Calculated properties

With PBEsol ΔSCF on r2SCAN+rVV10 geometries, we obtain for a surface Ni atom (bonded to 6 Al and 4 Ni, and to N of the adsorbate; 0.1 Å below the adsorbate-free surface's top heavy atom) beside intact adsorbed NH on bare NiAl(110) (coverage 1.08 per nm²) (remark: its lab check passed, but had no case like this) a core-level Ni 2p3/2 binding energy (from the Fermi level, calibrated to one measured line) of 852.64 eV and a core-level Ni 2p3/2 binding-energy shift (relative to the substrate's own line) of -0.23 eV.
Calculations on a surface Ni atom (bonded to 4 Si, and to Cl of the adsorbate; 0.2 Å above the adsorbate-free surface's top heavy atom) beside reacted SiH2Cl2 (split into ClH2Si (on Ni and Si) and Cl (on Si)) on clean NiSi(010) (Pnma setting, b the shortest axis) (adsorbed at a surface density of 0.89 × 10¹⁴ per cm²) with PBEsol ΔSCF on r2SCAN+rVV10 geometries (remark: its lab check passed, but had no case like this; the thin slab distorts; the surface is metastable, as it has a lower form; its calibration, in a metal, may not carry over; other products may be lower) yield a core-level Ni 2p3/2 binding energy (from the Fermi level, calibrated to one measured line) of 852.77 eV.